First-principles data

Q: What does DFT (r2SCAN) give for Zr2PtIr3Si4 (P-4m2)?
A: The compression modulus is 220 GPa.

Q: What does PET-OMat-S (machine-learned potential) give for Ta4MoIr3 (I4/mmm) (remark: without LO-TO splitting)?
A: The highest optical phonon frequency at Γ is 220 1/cm.

Task: estimate the hybrid DFT (HSE06) result for BiGaCl6 (R-3).
Answer: theoretical Eg 3.52 eV

Q: What does optB88-vdW give for Ni5GeAs (P4/mmm) (remark: doubtful: it includes the strain energy of another functional's geometry)?
A: The ΔEf is -0.21 eV/atom.